DFT results

beryllium cadmium zinc sulfide Be2CdZn2S5 in R3m, No. 160, at the lattice parameters of Be2CdZn2Se5
functional: DD-r2SCANH
calculated band gap: 3.4 eV